First-principles data

Crystal  Symmetry  System  Method  Remark  Heat of formation [eV per atom]
MnSbS2Br  #12  FM spin arrangement  GGA-PBE  doubtful: it includes the strain energy of another functional's geometry  -0.50
HfMoO5  I4mm  -  r²SCAN+rVV10  doubtful: it includes the strain energy of another functional's geometry  -2.67
HfPtTe4  #10  -  r²SCAN+D3(BJ)  -  -0.58
Mo2BC  #119  -  GGA-PBE  doubtful: it includes the strain energy of another functional's geometry  0.06